First-principles data

LAK on r²SCAN geometries predicts that a Zn atom (bonded to 4 O; 2.97 Å from the defect) at an O vacancy (charge +2; the missing O was bonded to 2 Ga and 1 Zn; nearest metals Ga at 1.8 Å, Ga at 2.0 Å, Zn at 2.3 Å, Zn at 3.0 Å and Zn at 3.7 Å) in low-density a-InGaZnO₄ (ρ = 5.24 g/cm³) (remark: such values missed their lab check; a learned potential made the glass; includes a lasting rearrangement of the glass) has an electric quadrupole interaction constant C_Q(⁶⁷Zn) of 43.3 MHz.